As₂GaLiO₇ (space group C2) by r²SCAN → conduction-band density-of-states effective mass 0.39 mₑ, N_c at room temperature 6.2e+18 cm^-3, energy separation to the next conduction band 3.55 eV, hole effective mass 3.9 mₑ, DOS effective mass m*_DOS (holes) 5.5 mₑ, N_V (300 K) 3.3e+20 cm^-3
ordered K₀.₅Li₀.₅I (space group Cmcm) by r2SCAN+rVV10 → conduction-band density-of-states effective mass 0.34 mₑ, N_c at room temperature 4.9e+18 cm^-3, energy separation to the next conduction band 0.85 eV, hole effective mass 1.2 mₑ, DOS effective mass m*_DOS (holes) 1.8 mₑ, N_V (300 K) 6.1e+19 cm^-3
RbCmO₂ (space group R-3m) by r²SCAN → conduction-band density-of-states effective mass 0.53 mₑ, N_c at room temperature 9.7e+18 cm^-3, energy offset of the next same-spin conduction band 0.59 eV, hole effective mass 4.5 mₑ, DOS effective mass m*_DOS (holes) 8.9 mₑ, N_V (300 K) 6.7e+20 cm^-3
RbGdSe4 (space group P4/nbm) by r2SCAN+rVV10 → conduction-band density-of-states effective mass 2.3 mₑ, N_c at room temperature 8.6e+19 cm^-3, energy offset of the next same-spin conduction band 0.24 eV, hole effective mass 0.52 mₑ, DOS effective mass m*_DOS (holes) 1.2 mₑ, N_V (300 K) 3.2e+19 cm^-3
C₁₂H₁₄N₂O₂ (space group P-1) by r2SCAN+rVV10 → conduction-band density-of-states effective mass 8.7 mₑ, N_c at room temperature 6.4e+20 cm^-3, energy separation to the next conduction band 0.06 eV, hole effective mass 6.1 mₑ, DOS effective mass m*_DOS (holes) 9.7 mₑ, N_V (300 K) 7.5e+20 cm^-3
Po₂RaTl₂ (space group R-3m) by r2SCAN+rVV10 → conduction-band density-of-states effective mass 1.6 mₑ, N_c at room temperature 5.2e+19 cm^-3, energy separation to the next conduction band 0.66 eV, hole effective mass 0.42 mₑ, DOS effective mass m*_DOS (holes) 0.43 mₑ, N_V (300 K) 7.1e+18 cm^-3
ordered Cs₁.₅K₀.₅ReO₄ (space group C2/m) by r²SCAN → conduction-band density-of-states effective mass 11 mₑ, N_c at room temperature 9.5e+20 cm^-3, energy offset of the next same-spin conduction band 0.11 eV, hole effective mass 16 mₑ, DOS effective mass m*_DOS (holes) 16 mₑ, N_V (300 K) 1.7e+21 cm^-3
C₁₀H₆Br₂ (space group Pnma) by r2SCAN+rVV10 → conduction-band density-of-states effective mass 4.4 mₑ, N_c at room temperature 2.3e+20 cm^-3, energy separation to the next conduction band 0.00 eV, hole effective mass 5.5 mₑ, DOS effective mass m*_DOS (holes) 4.5 mₑ, N_V (300 K) 2.4e+20 cm^-3
AsHgLi (space group Fddd) by r²SCAN → conduction-band density-of-states effective mass 0.35 mₑ, N_c at room temperature 5.1e+18 cm^-3, energy separation to the next conduction band 0.95 eV, hole effective mass 0.67 mₑ, DOS effective mass m*_DOS (holes) 1.0 mₑ, N_V (300 K) 2.7e+19 cm^-3
AsFr₂LiO₄ (space group Cmc2₁) by r²SCAN → conduction-band density-of-states effective mass 0.36 mₑ, N_c at room temperature 5.3e+18 cm^-3, energy separation to the next conduction band 1.89 eV, hole effective mass 6.1 mₑ, DOS effective mass m*_DOS (holes) 9.5 mₑ, N_V (300 K) 7.3e+20 cm^-3
GeIrTe (space group P2₁) by r²SCAN → conduction-band density-of-states effective mass 2.0 mₑ, N_c at room temperature 7.2e+19 cm^-3, energy separation to the next conduction band 0.12 eV, hole effective mass 0.49 mₑ, DOS effective mass m*_DOS (holes) 1.6 mₑ, N_V (300 K) 5.2e+19 cm^-3
As₂Be₂Ra (space group I4/mmm) by r²SCAN → conduction-band density-of-states effective mass 0.65 mₑ, N_c at room temperature 1.3e+19 cm^-3, energy separation to the next conduction band 0.13 eV, hole effective mass 0.36 mₑ, DOS effective mass m*_DOS (holes) 0.89 mₑ, N_V (300 K) 2.1e+19 cm^-3